Task: estimate the r2SCAN meta-GGA result for a Ga DB (N_3 back-bonds) with added F, Si₃N₄ on polar Al₀.₂₅Ga₀.₇₅N, near-interface (Al₀.₂₅Ga₀.₇₅N side of interface 1 with Si₃N₄ (Al₀.₂₅Ga₀.₇₅N(0001), metal polarity), distance 0.6 Å) (remark: one site in one model; the site was built around H, so may be tight; a lower structure may be missing; the passivant also bonds to other atoms; not checked against measurements).
Answer: energy released on binding a free F atom, with the defect in charge state 0 both before and after 6.35 eV and BE w.r.t. free F atom (positive = bound, midgap EF in Al₀.₂₅Ga₀.₇₅N) 5.61 eV

Task: estimate the HISS result for V_O–F complex near the a-SiO₂/a-InGaZnO₄ interface, model 2 (5.7 Å from interface 2 on the amorphous SiO₂ side) (remark: one site in one model; a lower state of another sort isn't counted; not checked against measurements).
Answer: binding energy Eb referenced to an isolated F atom, positive for a bound state, for the Fermi level at the valence band maximum of amorphous InGaZnO₄ 3.69 eV and energy required to remove the F atom to a free atom, with the Fermi level at midgap of amorphous InGaZnO₄ 5.46 eV

Q: What does HSE06 hybrid DFT give for an O vacancy with added F near the interface of HfO2/SiO2 on Si(001) (model 2) (0.0 Å into the Si from interface 1, the upper (001) face of Si against SiO2) (remark: one site in one model; not checked against measurements)?
A: The energy released on binding a free F atom, with the defect in charge state 0 both before and after is 3.83 eV, the fluorine binding energy referenced to the free atom for a Fermi level at the silicon valence band edge (positive when bound) is 4.86 eV, the binding energy referenced to a single F atom in vacuum (Fermi level midway between the Si VBM and CBM, positive for exothermic binding) is 4.30 eV and the energy required to remove F as a free atom with EF at the bottom of the Si conduction band is 4.35 eV.

Task: estimate the HSE06 hybrid DFT result for the Ge dangling bond backed by Si_2Ge, with added F, in the interface region of SiO₂ on a strain-relaxed Si₀.₅Ge₀.₅(001) substrate (0.5 Å from interface 2 on the Si₀.₅Ge₀.₅ side) (remark: one site in one model; the site was built around H, so may be tight; a lower structure may be missing; not checked against measurements).
Answer: energy released on binding a free F atom, with the defect in charge state 0 both before and after 4.80 eV, fluorine binding energy referenced to the free atom (Fermi energy at the Si₀.₅Ge₀.₅ valence-band maximum, positive if favourable) 4.80 eV, BE w.r.t. free F atom (positive = bound, midgap EF in Si₀.₅Ge₀.₅) 4.47 eV and BE w.r.t. free F atom (positive = bound, EF at Si₀.₅Ge₀.₅ CB edge) 4.01 eV

Task: estimate the HISS result for an O vacancy with added F near the Al₂O₃/GaN(0001) interface (Al₂O₃/GaN interface #2 (N-polar, (0001̄)), 1.1 Å on the amorphous Al₂O₃ side) (remark: one site in one model; a nearby site is lower; a lower state of another sort isn't counted; a lower structure may be missing; not checked against measurements).
Answer: fluorine binding energy referenced to the free atom (Fermi energy at the GaN valence-band maximum, positive if favourable) 5.56 eV